Simulation summary

| crystal | space group | system | theory | remark | substitution energy E_sub [eV] |
|---|---|---|---|---|---|
| CaSeO3 | P21/c | H substituting for O (site 2 of 3), 1 in 24 | SevenNet-0 (machine-learned potential) | - | 2.73 |
| RhRuZrMg | P4mm, tetragonal | Sn-on-Mg substitution, on 1 of 8 sublattice sites | PET-OMat-S (machine-learned potential) | - | -0.78 |
| InZnGeN3 | P21, monoclinic | Si-on-Ge substitution, on 1 of 6 sublattice sites | HSE06 | doubtful: it includes the strain energy of another functional's geometry | -2.35 |
| In3GaAl4P8 | P3m1 | Si substituting for Ga, 1 in 4 | r²SCAN | - | 1.53 |
| C54 TiSi2 | Fddd, orthorhombic | Ag-on-Ti substitution, on 1 of 12 sublattice sites | r²SCAN-L | doubtful: it includes the strain energy of another functional's geometry | 3.63 |
| Zn2Hg2S3Te | Pm, monoclinic | Al-on-Zn substitution (site 2 of 4), on 1 of 8 sublattice sites | PBEsol | - | 0.02 |
| CuSbTe | P213, cubic | Cl-on-Te substitution, on 1 of 8 sublattice sites | r²SCAN+SOC | doubtful: it includes the strain energy of another functional's geometry | -0.44 |
| Cu2CdSnTe4 | I-42m | Al substituting for Cd, 1 in 4 | LDA | doubtful: it includes the strain energy of another functional's geometry | -0.11 |